First-principles data

DFT (r2SCAN) predicts that Nb1 Sn1 Ta4 (space group #12) has a DOS at EF with SOC of 0.78 per eV per atom.

DFT (r2SCAN) gives Ce1 Ir3 Si2 (space group #74) a DOS at EF with SOC of 0.53 per eV per atom.